DFT results

MoNbTa2 [#216]
functional: r2SCAN meta-GGA
interband ε2 (3 eV): 22
interband ε2 (5 eV): 19

HfK2Se3 [#12]
functional: HSE06 hybrid DFT
theoretical least direct gap: 3.02 eV
theoretical band gap with spin-orbit coupling: 2.69 eV
theoretical least direct gap with spin-orbit coupling: 2.95 eV

CaCl2I2K2 [#139]
functional: HSE06 hybrid DFT
theoretical band gap: 5.10 eV

CaK2S4Sn [#121]
functional: r²SCAN+rVV10
mean electron effective mass: 0.52 m_e

AmCs4O5 [#79]
functional: r2SCAN meta-GGA
electron density of states mass: 22 m_e
effective density of conduction states at 300 K: 2.6e+21 per cm³
distance to the next conduction band of its spin: 0.01 eV
hole mass: 13 m_e
hole density of states mass: 15 m_e
effective density of valence states at 300 K: 1.4e+21 per cm³

Br4F2IrRb2 [#139]
functional: r²SCAN+rVV10
theoretical band gap: 0.29 eV

Ga4MnRh3 [#123]
functional: r2SCAN meta-GGA
reflectance (450 nm): 48 %
reflectance (550 nm): 47 %
reflectance (633 nm): 50 %
reflectance (650 nm): 52 %

C10H21NO7 [#4]
functional: r²SCAN+rVV10
mean Bader charge (C): 0.50 e
mean Bader charge (H): 0.23 e
mean Bader charge (O): -1.21 e
mean Bader charge (N): -1.30 e

Cl8Sn2Zr [#12]
functional: r²SCAN+rVV10
electron mass (at 27° from [101]): 0.54 m_e
electron mass (at 9° from [10−1]): 3.5 m_e
electron mass (along b): 3.8 m_e

InNbNi [#216]
functional: HSE06 hybrid DFT
theoretical least direct gap: 0.10 eV
theoretical band gap with spin-orbit coupling: 0.00 eV

BeCr2O4 [Pnma]
functional: r²SCAN+U
mean electron effective mass: 3.80 m_e

Ca3Mg4Sn4 [#71]
functional: r2SCAN meta-GGA
mean Bader basin volume (Ca): 16.1 Å³
mean Bader basin volume (Mg): 8.1 Å³
mean Bader basin volume (Sn): 52.5 Å³